{"formula": "InGaZnO4 (amorphous)", "case": "O atom (neighbours Ga at 1.89 Å (which has 3 O), Zn at 1.99 Å (4 O), Zn at 2.01 Å (4 O), Ga at 2.34 Å (5 O); 1.63 Å from the defect) at an O vacancy holding one H (charge -1; as H on metal; the missing O was bonded to 2 Ga and 2 Zn; nearest metals Zn at 2.0 Å, Ga at 2.0 Å, Zn at 2.0 Å, Ga at 2.4 Å and Zn at 3.3 Å)", "xc": "LAK ΔSCF on r2SCAN geometries", "remark": "not checked against measurements; a learned potential made the glass; metals trap two of the electrons, and in HSE06 such forms are almost never as stable as charge +1; without the cell's charged background, about 0.2 eV higher per unit of positive charge", "core-level O 1s binding-energy shift (relative to its element's mean in the defect-free film) [eV]": -0.67}
{"formula": "quartz (SiO2)", "sg": "P3221, trigonal", "case": "oxygen–hydrogen complex (O_i–H_i), charge 0, C1 symmetry, local vibrational mode: the highest of 2, mainly a stretch of O-H", "xc": "DFT-r2SCAN", "share of the mode's kinetic energy (on the defect's H)": 0.94, "share of the mode's kinetic energy (on the defect's O)": 0.06, "angle of the motion from the c axis (for the defect's H) [degrees]": 78}
{"formula": "CH3NHCHCH2 on Ru(0001)", "xc": "rev-vdW-DF2", "shortest bond from adsorbate C to surface Ru [Å]": 2.15, "shortest bond from adsorbate H to surface Ru [Å]": 1.96, "shortest bond from adsorbate N to surface Ru [Å]": 2.19, "C-H bond length within the adsorbate [Å]": 1.15, "C-C bond length within the adsorbate [Å]": 1.45, "longest C-N bond length within the adsorbate [Å]": 1.48}
{"formula": "pristine Mo(110)", "case": "reaction CH3S* → CH3* + S* at a full inhibitor layer of methanethiol (bound by MeSH → CH3S* + ½ H2; 7.8 per nm²), 1.54 nm² surface unit cell", "xc": "RPBE//r2SCAN+rVV10", "remark": "r2SCAN+rVV10 missed its lab check on layers' densities and losses", "activation barrier [eV]": 0.84}